Na2InBiI6 in R3, neutral vacancy on the sodium sublattice (site 2 of 2), 40-atom host supercell, chemical potentials taken from the elemental phases by DFT-LDA (remark: doubtful: it includes the strain energy of another functional's geometry) -> formation energy E_f 2.72 eV
InGa3As2Sb2 in Cmm2, neutral arsenic antisite on the antimony site, periodic cell with 32 atoms by DFT-LDA -> calculated E_LUMO − E_HOMO 0.000 eV
LaCoGe2, thin (001)-oriented layer, thickness: approx. 8 Å by HSE -> work function Φ 4.06 eV
ScOBr, neutral vacancy on the bromine sublattice in a sheet, periodic cell with 24 atoms by BLYP (remark: doubtful) -> ionisation energy 3.88 eV
BiBO3 in P21/c by DFT-LDA -> calculated band gap E_g 3.13 eV
NaAg2InCl6 in R3 by MACE-MPA-0 (machine-learned potential) -> G_Hill 6.05 GPa, isotropic Young's modulus in the Voigt–Reuss–Hill (VRH) scheme 16.84 GPa, elastic stiffness constant C11 38.57 GPa, elastic stiffness constant C12 24.92 GPa, elastic stiffness constant C13 18.89 GPa, elastic stiffness constant C33 32.60 GPa
Ca2Pd3Sn2 in R3m, sodium dopant on a calcium site (11-fold site), 12.5% Na substitution by HSE -> DOS within ~0.4 eV of E_F 0.419 states/eV per atom
rhombohedral Po, neutral argon interstitial defect, 32-atom host supercell, chemical potentials taken from the elemental phases by TM (remark: doubtful: it includes the strain energy of another functional's geometry) -> formation energy E_f 3.04 eV
ZrMnFeP2 in I-4m2, hafnium dopant on a zirconium site, 1 out of 5 by PET-MAD-S 1.6 (machine-learned potential) -> substitution energy E_sub 0.27 eV
Rb2HfCl6, thin (10-11)-oriented layer, slab thickness ca. 12 Å, Miller indices {111} referred to the underlying cubic lattice by HSE -> calculated band gap E_g 5.58 eV
In2GaP2As in Cm, germanium dopant on a phosphorus site (site 2 of 4), 1 out of 12 by GGA-PBEsol -> calculated E_LUMO − E_HOMO 0.000 eV
Ta2AuAl, thin (110)-oriented layer, ≈8 Å thick, Al → In substitution at the outermost Al sites by HSE -> DOS within ~0.2 eV of E_F 0.532 states/eV per atom
Mo3RuCo2Si3 in P3m1, (11-20)-oriented surface, film 3.9 angstroms in thickness by r²SCAN -> ⟨d_NN⟩ 2.261 Å, vertical distance between the film's topmost and bottommost nuclei 2.342 Å, shortest interatomic distance 2.212 Å
KLiCrO4 in I-4, (100) surface, 5.5 Å film by GGA-PBEsol -> ionisation energy 5.78 eV
CsZnAs in C2/m, (010)-oriented surface, film 6.3 angstroms in thickness by r²SCAN -> calculated band gap E_g 1.08 eV
Sc4RhPd2Ga in R-3m, (10-10)-oriented surface, film 5.3 angstroms in thickness by r²SCAN -> surface energy 1.52 J m⁻²
HfPd4Zn5 in P4/mmm, (101) surface, 12.1 Å film by r2SCAN+SOC (remark: doubtful: it includes the strain energy of another functional's geometry) -> surface energy 1.69 J m⁻²
Na2Te3Mo3O16 in C2, neutral lithium interstitial defect, 24-atom host supercell, chemical potentials taken from the elemental phases by HSE -> formation energy E_f -1.50 eV
hcp Al in P63/mmc, Ga substituting for Al, 1 in 48 by DFT-LDA -> DOS within ~0.4 eV of E_F 0.438 states/eV per atom
BaPdP in P63/mmc, (11-20)-oriented surface, film 8.3 angstroms in thickness by HISS+SOC (remark: doubtful: it includes the strain energy of another functional's geometry) -> surface energy 0.86 J m⁻²
Y5Pd4Ga in P4/mmm, neutral vacancy on the yttrium sublattice (site 1 of 3), 40-atom host supercell, chemical potentials taken from the elemental phases by SG4 (remark: doubtful: it includes the strain energy of another functional's geometry) -> formation energy E_f 2.74 eV
TiAl3, thin (111)-oriented layer, ≈11 Å thick, Al → Co substitution at the outermost Al sites by GGA-PBEsol -> DOS within ~0.2 eV of E_F 0.875 states/eV per atom
GeSi13 in Cm, neutral vacancy on the silicon sublattice (site 13 of 13), Ge-rich limit, 28-atom supercell by PET-OMAD-S (machine-learned potential) -> formation energy E_f 3.14 eV
IrCoGeO6 in P-31m by GGA-PBEsol -> E_form -1.07 eV/atom
Ge in R-3m by PET-OMat-S (machine-learned potential) -> elastic stiffness constant C11 98.34 GPa, elastic stiffness constant C12 52.64 GPa, elastic stiffness constant C13 74.20 GPa, elastic stiffness constant C33 76.88 GPa, elastic stiffness constant C44 43.35 GPa
AuSn3Sb in P21/c, (010)-oriented surface, film 6.7 angstroms in thickness by rev-vdW-DF2 -> work function Φ 4.41 eV
V9Ir in C2/m, (010)-oriented surface, film 8.4 angstroms in thickness by GGA-PBEsol -> surface energy 2.89 J m⁻²
TaTi2O6 in P-31m by r²SCAN -> net magnetic moment μ 0.11 μB per atom
Sc2AlSi2 in C2/m, germanium dopant on a silicon site, 1 out of 12 by HSE -> substitution energy E_sub 0.10 eV
LiO3 in Imm2, (010)-oriented surface, film 7.5 angstroms in thickness by HISS (remark: doubtful: it includes the strain energy of another functional's geometry) -> surface energy 0.45 J m⁻²
2H epsilon-GaSe, platinum dopant on a selenium site (site 2 of 2), 1 out of 16 by r2SCAN+rVV10 -> length of lattice vector a 3.747 Å, length of lattice vector c 15.68 Å, ⟨d⟩ from the doped site to its 3 NNs 2.431 Å, volume change per atom -2.890 %
K2Li4LuScSb4 in C2/m by PET-OMat-S (machine-learned potential) -> polycrystalline transverse sound velocity 2.087 km/s, elastic Debye temperature θ_D 230.2 K